Simulation summary

With r2SCAN+rVV10, we obtain for a-C81H19 (density 3.156 g/cm³) (remark: a learned potential made the glass) a modulus of elasticity in tension of 780 GPa, a mean coordination of 3.87, an average bond length d_avg of 1.508 Å, a formation energy relative to the pure elements of 0.489 eV per atom and a pressure (−Tr(σ)/3) of 34 GPa. With r2SCAN+rVV10, we obtain for a-B40H31N29 (density 2.009 g/cm³) (remark: a learned potential made the glass) a modulus of elasticity in tension of 154 GPa, a mean coordination of 3.70, an average bond length d_avg of 1.545 Å, a formation energy relative to the pure elements of -0.577 eV per atom and a pressure (−Tr(σ)/3) of 4.7 GPa. Calculations on a-Si36H27B21N16 (density 2.011 g/cm³) with r2SCAN+rVV10 (remark: a learned potential made the glass) yield a modulus of elasticity in tension of 89.5 GPa, an average bond length d_avg of 1.962 Å, a formation energy relative to the pure elements of -0.169 eV per atom and a pressure (−Tr(σ)/3) of 0.59 GPa. With r2SCAN+rVV10, we obtain for a-C74Si21N5 (density 2.865 g/cm³) (remark: a learned potential made the glass) a modulus of elasticity in tension of 336 GPa, a mean coordination of 3.58, an average bond length d_avg of 1.672 Å, a formation energy relative to the pure elements of 0.457 eV per atom and a pressure (−Tr(σ)/3) of 4.3 GPa. With r2SCAN+rVV10, we obtain for a-H40Si60 (density 1.854 g/cm³) (remark: a learned potential made the glass) a modulus of elasticity in tension of 54.0 GPa, a mean coordination of 3.99, an average bond length d_avg of 2.345 Å, a formation energy relative to the pure elements of 0.170 eV per atom and a pressure (−Tr(σ)/3) of 1.0 GPa. With r2SCAN+rVV10, we obtain for a-C90B10 (density 2.898 g/cm³) (remark: a learned potential made the glass) a modulus of elasticity in tension of 574 GPa, a mean coordination of 3.62, an average bond length d_avg of 1.530 Å, a formation energy relative to the pure elements of 0.561 eV per atom and a pressure (−Tr(σ)/3) of 5.6 GPa. Calculations on a-B30C61N9 (at.%, density 3.259 g/cm³) with r2SCAN+rVV10 (remark: a learned potential made the glass) yield a modulus of elasticity in tension of 686 GPa, a mean coordination of 4.02, an average bond length d_avg of 1.557 Å, a formation energy relative to the pure elements of 0.371 eV per atom and a pressure (−Tr(σ)/3) of 32 GPa. With r2SCAN+rVV10, we obtain for a-N30Si70 (density 2.659 g/cm³) (remark: a learned potential made the glass) a modulus of elasticity in tension of 164 GPa, a mean coordination of 3.71, an average bond length d_avg of 2.065 Å, a formation energy relative to the pure elements of -0.374 eV per atom and a pressure (−Tr(σ)/3) of -0.12 GPa. Calculations on a-C53H47 (density 2.201 g/cm³) with r2SCAN+rVV10 (remark: a learned potential made the glass) yield a modulus of elasticity in tension of 257 GPa, a mean coordination of 3.72, an average bond length d_avg of 1.502 Å, a formation energy relative to the pure elements of 0.170 eV per atom and a pressure (−Tr(σ)/3) of 23 GPa. With r2SCAN+rVV10, we obtain for a-Si74O9H17 (at.%, density 2.351 g/cm³) (remark: a learned potential made the glass) a modulus of elasticity in tension of 100 GPa, a mean coordination of 3.79, an average bond length d_avg of 2.243 Å, a formation energy relative to the pure elements of -0.152 eV per atom and a pressure (−Tr(σ)/3) of 4.5 GPa. Calculations on a-C57Si24B13H6 (density 2.002 g/cm³) with r2SCAN+rVV10 (remark: a learned potential made the glass) yield a modulus of elasticity in tension of 145 GPa, an average bond length d_avg of 1.749 Å, a formation energy relative to the pure elements of 0.408 eV per atom and a pressure (−Tr(σ)/3) of -3.0 GPa. Calculations on a-C80H10Si10 (density 3.136 g/cm³) with r2SCAN+rVV10 (remark: a learned potential made the glass) yield a modulus of elasticity in tension of 568 GPa, a mean coordination of 3.88, an average bond length d_avg of 1.620 Å, a formation energy relative to the pure elements of 0.513 eV per atom and a pressure (−Tr(σ)/3) of 18 GPa.